Simulation summary

orthorhombic FeCuZn4 (Cmmm, #65) was studied in r2SCAN + spin-orbit coupling, where its magneto-crystalline anisotropy energy E_MCA equals 0.20 meV per magnetic atom and its anisotropy field equals 2.9 T. Ti3NiZn2 (P4mm) was studied in r2SCAN, where its number of electrons outside the atoms per formula unit equals 0.26. Within r2SCAN, 10H-SiC (P3m1) is found to have an ordinary refractive index of 2.562 and a refractive index for light polarized along the c axis of 2.605. In the lab, SiC (hexagonal, P63mc) shows a refractive index of 2.69 (at 589 nm, along c, 298 K). In the lab, SiC (phase not stated) shows a refractive index of 2.68 (at 496 nm, in the basal plane). Within r2SCAN + spin-orbit coupling, tetragonal Hf2MnAu (P4/mmm, #123) is found to have an orbital magnetic moment of hafnium with spins along c of -0.057 μ_B and an orbital moment of Hf for a-axis magnetisation of -0.047 μ_B. Within HSE06, interstitial Al in h-BN (remark: further charges may be stable) is found to have a (−/2−) defect level above the top of the valence band of 5.43 eV and a (−/2−) defect level below the bottom of the conduction band of 0.09 eV. Within r2SCAN+rVV10 with HSE06 band edges, Cmcm Ta3N5(023) on I4/mmm Bi2O2Se(101) is found to have a CBM of Ta3N5 relative to Bi2O2Se of 1.10 eV. tetragonal LiAgHgI4 (I-4, #82) was studied in r2SCAN+rVV10, where its Ag-site V_zz equals 0.32 ×10²¹ V/m², its Hg-site V_zz equals -0.44 ×10²¹ V/m², its Hg-site field-gradient asymmetry parameter equals 0.00 and its unsigned quadrupole coupling constant (QCC) of Hg equals 4.07 MHz. Within HSE06, Ge vacancy in Li2CaGeO4 (I-42m) (remark: further charges may be stable) is found to have a (0/2−) defect level above the top of the valence band of 3.20 eV and a (0/2−) defect level below the bottom of the conduction band of 2.97 eV. tetragonal AgAu2In2 (P4/mbm, #127) was studied in r2SCAN, where its Au-site V_zz equals 8.18 ×10²¹ V/m², its Au-site field-gradient asymmetry parameter equals 0.57, its unsigned quadrupole coupling constant (QCC) of Au equals 108 MHz and its frequency of the uppermost Au NQR line equals 57.0 MHz. The 193Ir Mössbauer spectrum of TbIr2B2 (Fddd) was studied in r2SCAN, where its nuclear quadrupole splitting of Ir equals 3.72 mm/s, its Ir-site V_zz equals 24.1 ×10²¹ V/m² and its Ir-site field-gradient asymmetry parameter equals 0.04. Within r2SCAN, monoclinic Rb2CuV2O4(PO4)2 (P21/c, #14) (at 300 kelvin) is found to have a phonon frequency below which 50% of the heat is carried for a grain size of 100 nm of 80 cm⁻¹. Within HSE06, Rb2LiHg3F12 (R-3) is found to have a max abs(m) in Hg atomic spheres of 0.35 μ_B and a max abs(m) in F atomic spheres of 0.18 μ_B. The Mössbauer hyperfine parameters of 193Ir in trigonal RhIr2Si2 (P-3m1, #164) was studied in r2SCAN, where its nuclear quadrupole splitting of Ir equals 0.43 mm/s, its Ir-site V_zz equals 2.80 ×10²¹ V/m² and its Ir-site field-gradient asymmetry parameter equals 0.00. Within r2SCAN, the WS2 monolayer/amorphous Al0.8Zn0.2O1.4 interface (remark: a learned potential made the glass; this method failed its lab check) is found to have an insulator density of 3.286 g cm⁻³ and a gate dielectric optical permittivity ε_opt of 2.785. The Mössbauer hyperfine parameters of 193Ir in orthorhombic MgNi2Ir (Cmmm, #65) was studied in r2SCAN, where its nuclear quadrupole splitting of Ir equals 0.22 mm/s, its Ir-site V_zz equals 1.32 ×10²¹ V/m² and its Ir-site field-gradient asymmetry parameter equals 0.71. monoclinic RuO(SO4) (C2/c, #15) was studied in r2SCAN shifted to the HSE06 gap, where its n(589 nm) equals 3.62. Cl at the O position in orthorhombic Ba3Sb2O (Pbam, #55) was studied in DD-RSH-CAM (remark: further charges may be stable), where its (+/0) defect level above the top of the valence band equals 0.94 eV and its (+/0) defect level below the bottom of the conduction band equals 0.18 eV. Within r2SCAN, orthorhombic Cu2HgGeSe2S2 (Fmm2, #42) is found to have a √⟨u_a²⟩ of Cu at 298 K of 0.138 Å, an rms displacement of Cu along the b axis at 298 K of 0.126 Å, a √⟨u_c²⟩ of Cu at 298 K of 0.141 Å, a √⟨u_a²⟩ of Hg at 298 K of 0.162 Å, an rms displacement of Hg along the b axis at 298 K of 0.135 Å and a √⟨u_c²⟩ of Hg at 298 K of 0.154 Å. Within r2SCAN, the 193Ir Mössbauer spectrum of Ni4IrZn3 (Pmma) is found to have a nuclear quadrupole splitting of Ir of 0.88 mm/s, an Ir-site V_zz of 5.63 ×10²¹ V/m² and an Ir-site field-gradient asymmetry parameter of 0.28. trigonal ordered Cd0.25Zn0.75O (P3m1, #156) was studied in r2SCAN + spin-orbit coupling (remark: The undoped crystal's own electrons and holes change the coefficient by 10 μV/K or more up to 10¹⁸ per cm³ at 600 K and up to 10¹⁹ at 900 K, and the second set's often at heavier doping and lower temperature too. Those values, of which some even have their sign reversed, hang on the gap, and on giving electrons and holes the same relaxation time. r2SCAN usually makes a gap too narrow. HSE06 gives these bands a gap of 1.70 eV), where its undoped Seebeck coefficient α at 300 K (scattering rate ∝ DOS) equals -922 uV/K. Nb at the W position in double perovskite Sr2ZnWO6 (P21/c, #14) (at the allowed chemical potentials that minimize its formation energy) was studied in r2SCAN with HSE06 band edges (remark: further charges may be stable; The perfect crystal gains by a distortion that a defect or a carrier set off in another calculation, so it is probably unstable at 0 K, and these numbers are for the undistorted form), where its formation energy E_f of the defect with charge -1 for a Fermi level at the top of the valence band equals 2.28 eV. Pd2PtZn8 (C2/m) was studied in r2SCAN, where its Pd-site field-gradient asymmetry parameter equals 0.22, its Pt-site V_zz equals -7.08 ×10²¹ V/m² and its Pt-site field-gradient asymmetry parameter equals 0.10. Within r2SCAN + spin-orbit coupling, tetragonal TiVMoMn (P4mm, #99) is found to have an orbital moment of Mo for a-axis magnetisation of -0.005 μ_B and an orbital moment of Mn for a-axis magnetisation of 0.009 μ_B. AgCuAl2Te4 (I-4) was studied in r2SCAN+rVV10 and r2SCAN, where its polaron-renormalized hole effective mass equals 0.57 m0.